Simulation summary

compound & case & theory & remark & mean reaction energy between zero coverage and this coverage [eV] & mean energy of reaction for raising the coverage from 6.2 per nm² to this value [eV] \\
\hline
12.5 O per nm² adsorbed on Ge(100)-(2×1) with both atoms of every dimer singly capped by H & reaction 1/2 O2(g) → O(surface), surface area of 1.28 nm² per cell & r2SCAN+rVV10 & this method missed its lab check on metals; a rebuilt layer, which a real surface needn't reach & -2.74 & -2.77 \\